Within r2SCAN meta-GGA, SnSiO4 in Cmmm (+0.5% uniaxial strain along [100]) is found to have a volume per atom of 10 A^3/atom.

Within DFT (PBEsol), hexagonal NiCu in P-6m2 (biaxially strained by -2% in the (0001) plane) (remark: doubtful) is found to have an average DOS within approximately ±0.2 eV of the Fermi level of 1.198 states/eV per atom, a strain-induced change in total energy of 12.26 meV/atom and a ⟨σ_∥⟩ (tension positive) of -9.223 GPa.

Fe4CoPt2Ni in Cm was studied in DFT (PBEsol), where its magnetization M equals 1.7 μ_B/atom.

Within r2SCAN meta-GGA, hexagonal Fe2SbTe in P-6m2 (+1.6% [0001] uniaxial strain, lateral dimensions fixed) is found to have a magnetization M of 1.0 μ_B/atom.